{"compound": "Ba₄BO₇", "space_group": "P1, no. 1", "system": "far pair", "method": "r²SCAN", "shortest distance between the two B atoms [Å]": 3.918}